[RPBE + dilute-defect thermodynamics] scandium trialuminide in Pm-3m, 0.2 at% Sc above stoichiometry (remark: the same calculation in r2SCAN missed its lab check on diffusion in compounds; no saddle was resolved above the path's highest minimum; the saddle point is unconfirmed): Arrhenius activation energy of diffusion by Al interstitials at 300 °C, including defect formation and migration = 3.26 eV